Simulation summary

Task: estimate the ωB97X-D3(BJ) result for the gas-phase ligand-exchange TS for TiI4 + Al(C2H5)3 → Ti(C2H5)I3 + Al(C2H5)2I (step 1 of 2 on the singlet surface).
Answer: Ti-I bond length (bond that breaks during the reaction) 2.57 Å, bond order (Mayer) of the Ti–I bond broken on going from reactants to products 1.08, Al-C bond length (bond that breaks during the reaction) 1.99 Å, bond order (Mayer) of the Al–C bond broken on going from reactants to products 0.94, r(Ti–C) for the bond made in the reaction 3.12 Å and Mayer bond order (MBO) of the Ti–C bond created during the reaction 0.11